First-principles data

With r²SCAN, we obtain for the (100) face of tetragonal Ti2RhAl (space group No. 139) a surface energy of 1.85 J/m².
Calculations on trigonal NiAuBi2 (space group No. 164) with r2SCAN+rVV10 yield a theoretical band gap of 0.00 eV.